hybrid DFT (HSE06) gives a near-interfacial C_i defect in the Al2O3-on-4H-SiC(0001) structure (3.1 Å into a-Al2O3 from interface 1 (Si-face 4H-SiC(0001)/Al2O3), coordinated by 1 Al and 2 O in charge state +2, by 4 Al in charge state -4) (remark: one site in one model; includes a wider rearrangement of the stack; the defect moves or rebonds away from this site; its depth differs with its charge; this method missed its lab check) an effective Hubbard correlation energy U of the defect at charge -2 of -0.71 eV.

r2SCAN with a full core hole gives an O atom (neighbours Ga at 1.74 Å (which has 3 O), Zn at 1.95 Å (4 O), Zn at 2.00 Å (4 O); 3.03 Å from the defect) at an O vacancy (charge +2; the missing O was bonded to 1 In, 1 Ga and 1 Zn; nearest metals Zn at 2.2 Å, Ga at 2.5 Å, In at 2.7 Å, Ga at 3.2 Å and In at 3.4 Å) in amorphous InGaZnO4 quenched at 3 K/ps (remark: such values missed their lab check; a learned potential made the glass) an O K-edge NEXAFS onset shift referenced to the same atom without the defect of -1.33 eV and a centre-of-gravity shift of the O K-edge absorption spectrum with respect to the same atom in the defect-free cell of -0.16 eV.

optB88-vdW//rev-vdW-DF2 predicts that the reaction Cu(hfac)2(g) + 4 H2O(g) → Cu(s) + Hhfac(g) + 3 CO2(g) + C2H2(g) + 6 HF(g) (Hhfac: hexafluoroacetylacetone (enol), hfac: hexafluoroacetylacetonate) (remark: this method missed its lab check, putting depositions too far uphill) has a ΔE_el for the reaction of -0.35 eV, a Δ_rG at 200 °C, p_i = 1 bar for every gas of -5.06 eV, a Δ_rG at 300 °C, p_i = 1 bar for every gas of -5.96 eV and a Δ_rG at 400 °C, p_i = 1 bar for every gas of -6.86 eV.

DFT (r2SCAN) predicts that a near-interface arsenic vacancy in the Al2O3/Ga-terminated GaAs(001) stack (interface 1, upper (001) surface of GaAs, cation-terminated, adjoining Al2O3: site 4.7 Å within GaAs, bonded to 4 Ga) (remark: one site in one model; one charge is only metastable; a nearby site is lower; a lower state of another sort isn't counted; the same calculation in HSE06 missed its lab check) has a thermodynamic charge-state transition energy (+3/+2) from the valence band top of GaAs of -0.18 eV and a thermodynamic charge-state transition energy (+3/+1) from the valence band top of GaAs of -0.32 eV.

ωB97X-D3(BJ) gives the vapor-phase ligand metathesis of Ti(CH3)2Br2 with Al(CH3)3 giving Ti(CH3)3Br and Al(CH3)2Br an entropy of reaction at 298 K and 1 bar of 17.5 J/(mol K) and a zero-point vibrational energy contribution to the heat of reaction of -3.1 kJ mol⁻¹.

HSE06 on r2SCAN geometries gives an In atom (with a share of the trapped electrons; neighbours O at 2.10, 2.30, 2.30, 2.39 and 2.43 Å; nearest metal In at 2.73 Å; 1.76 Å from the defect) at an O vacancy with one H 2.2 Å away (charge -1; as H on metal; the missing O was bonded to 1 Ga and 2 Zn; the metals nearest to the vacant site are In at 1.6 Å, In at 1.8 Å, Ga at 2.5 Å, Zn at 2.6 Å and Zn at 3.2 Å) in a-In–Ga–Zn–O with cation ratio In:Ga:Zn = 2:1:3 (remark: such values missed their lab check, which had only other elements; a learned potential made the glass; the structure isn't a minimum in HSE06; metals trap two of the electrons, and in HSE06 such forms are almost never as stable as charge +1; includes a lasting rearrangement of the glass) a C_Q(¹¹⁵In) of -449 MHz and an EFG asymmetry parameter η of 0.26.

B3LYP-D4/C-PCM predicts that the first transition state in the aqueous cleavage of the Si-O bond of SiH2(SiH3)-OH (a cluster model of silicon) by water (3 further explicit waters, in pure water, associative path; at this point: Si-O forms and 2 H transfers) has a Si–O distance to the leaving group of 1.737 Å, a magnitude of the unstable-mode frequency of 698 cm⁻¹, a length of the forming Si–O bond of 1.852 Å and an angle of the bond being formed to the leaving-group bond of 88 °.

PBE0-D3(BJ) on r2SCAN+rVV10 geometries predicts that one H2O molecule in As2Se3 with an amorphous structure (bottleneck of one cell, d(center–nearest atom) = 2.18 Å in the unperturbed host, guest–host d_min = 2.22 Å for H···Se) (remark: not checked against measurements; a learned potential made the glass; a lower path may be missing) has an energy barrier for permeation from the gas phase to the highest saddle point on the most favourable path through the glass of 0.20 eV and a migration barrier from the lowest-energy site to the highest saddle point on the most favorable path through the glass of 0.76 eV.